{"formula": "β-Si3N4", "sg": "P63/m", "case": "(0001) surface, 4.4 Å film", "xc": "PET-OMat-S (machine-learned potential)", "surface energy [J/m2]": 2.8, "measured": "Si3N4 (phase not stated): mean surface energy 1.8 J/m² (clean powder)"}
{"formula": "ScInN2 (scandium indium nitride)", "sg": "P4/mmm", "case": "(110) face, 9.1 Å film", "xc": "rSCAN", "remark": "doubtful: it includes the strain energy of another functional's geometry", "surface energy [J/m2]": 1.1}
{"formula": "TiGaSb (titanium gallium antimonide)", "sg": "Fdd2", "case": "(100) face, 3.9 Å film", "xc": "rev-vdW-DF2", "remark": "doubtful: it includes the strain energy of another functional's geometry", "surface energy [J/m2]": 1.1}
{"formula": "KHgAs (potassium mercury arsenide)", "sg": "P63/mmc", "case": "(11-20) face, 4.5 Å film", "xc": "r2SCAN", "surface energy [J/m2]": 0.4}
{"formula": "TiSi", "sg": "Cmmm", "case": "(010) surface, 12.3 Å film", "xc": "LDA", "remark": "doubtful: it includes the strain energy of another functional's geometry", "surface energy [J/m2]": 1.6}
{"formula": "La-Co compound La2Co3", "sg": "Cmce", "case": "(110) face, 6.4 Å film", "xc": "r2SCAN", "remark": "doubtful: it includes the strain energy of another functional's geometry", "surface energy [J/m2]": 1.2}
{"formula": "PtNi2", "sg": "P2/m", "case": "(001) surface, 12.5 Å film", "xc": "vdW-DF-cx", "remark": "doubtful: it includes the strain energy of another functional's geometry", "surface energy [J/m2]": 2.1}
{"formula": "CsSrCl3 (cesium strontium chloride)", "sg": "Cmcm", "case": "(110) face, 16.5 Å film", "xc": "PBE+D3", "remark": "doubtful: it includes the strain energy of another functional's geometry", "surface energy [J/m2]": 0.4}